When Ru on the Fe site in cubic SnFeNbLi in F$\bar{4}$3m (1/8 substitution) is calculated with HSE06, the calculated largest gap near E$_{F}$ is 1.108 eV and the calculated gap between the highest occupied and lowest unoccupied levels is 1.108 eV. When S substituting for P in AcZnPO in P4/nmm (1 in 8) is calculated with HSE06, the calculated largest gap near E$_{F}$ is 1.282 eV and the calculated gap between the highest occupied and lowest unoccupied levels is 0.000 eV. We ran HSE06 on Sb on the As site in trigonal PtBaAs$_{2}$O$_{8}$ in P$\bar{3}$ (1/6 substitution) and found that its calculated largest gap near E$_{F}$ is 4.016 eV and its calculated gap between the highest occupied and lowest unoccupied levels is 4.016 eV. We ran PBEsol on the neutral Li vacancy in monoclinic LiSb$_{3}$O$_{8}$ in P2$_{1}$/c (supercell of 48 atoms) and found that its calculated largest gap near E$_{F}$ is 1.246 eV and its calculated gap between the highest occupied and lowest unoccupied levels is 0.000 eV. When trigonal RuLaSbO$_{6}$ in P312 is calculated with HSE12, the calculated largest gap near E$_{F}$ is 2.278 eV, the calculated gap between the highest occupied and lowest unoccupied levels is 2.278 eV and the largest on-site spin moment is 1.377 μ_B. When a neutral H interstitial in KICl2 in R-3m (28-atom cell) is calculated with M05-2X, the calculated largest gap near E$_{F}$ is 4.964 eV, the calculated gap between the highest occupied and lowest unoccupied levels is 4.964 eV, the total spin magnetic moment of the cell is 1 μ_B and the largest on-site spin moment is 0.540 μ_B. When C on the N site (site 3 of 4) in rhombohedral Al$_{3}$Sc$_{5}$N$_{8}$ in R$\bar{3}$m (x_C = 4.17%) is calculated with HSE06, the calculated largest gap near E$_{F}$ is 0.875 eV and the calculated gap between the highest occupied and lowest unoccupied levels is 0.000 eV. When Ni on the vanadium site in scheelite-type VYO$_{4}$ (x_Ni = 10%) is calculated with HSE06 (remark: doubtful: the cells may be in different spin or electronic states, so their differences needn't come from the stated change), the calculated largest gap near E$_{F}$ is 1.439 eV, the calculated gap between the highest occupied and lowest unoccupied levels is 1.024 eV, the total spin magnetic moment of the cell is 3 μ_B and the largest on-site spin moment is 1.551 μ_B. In the lab, undoped VYO4 (I41/amd) shows a band gap of 3.7 eV (phosphor host, Eu activated). We ran B1WC on monoclinic VFrTe$_{2}$ in C2/c (remark: doubtful) and found that its calculated largest gap near E$_{F}$ is 0.986 eV and its calculated gap between the highest occupied and lowest unoccupied levels is 0.986 eV. We ran HSE06 on the neutral Li vacancy (next to 5 Li, 4 N and 1 V) in α-VLi$_{7}$N$_{4}$ (supercell of 48 atoms) and found that its calculated largest gap near E$_{F}$ is 2.836 eV, its calculated gap between the highest occupied and lowest unoccupied levels is 0.436 eV, its total spin magnetic moment of the cell is 1 μ_B and its largest on-site spin moment is 0.347 μ_B. When C on the Se site in tetragonal Bi$_{2}$O$_{2}$Se in I4/mmm (1/5 substitution) is calculated with HISS, the calculated largest gap near E$_{F}$ is 1.653 eV and the calculated gap between the highest occupied and lowest unoccupied levels is 1.653 eV. When the neutral H self-interstitial in tetragonal NaFrH$_{2}$ in P4/nmm (supercell of 32 atoms) is calculated with BEEF-vdW (remark: doubtful: the cell's symmetry or starting geometry may have kept it from a lower structure), the calculated largest gap near E$_{F}$ is 2.404 eV and the calculated gap between the highest occupied and lowest unoccupied levels is 0.356 eV.